Crystal & Space group & System & Method & Remark & Result \\
\hline
K2BaTa3O9 & P-3m1 & tungsten-on-tantalum substitution (W_Ta) (site 2 of 2), 1 out of 6 & PET-OMAD-S (machine-learned potential) & - & substitution energy E_sub 2.81 eV \\
CaHfO3 & R-3 & (11-20) surface, 5.5 Å film & HISS & doubtful: it includes the strain energy of another functional's geometry & surface energy per unit area 1.34 J m-2 \\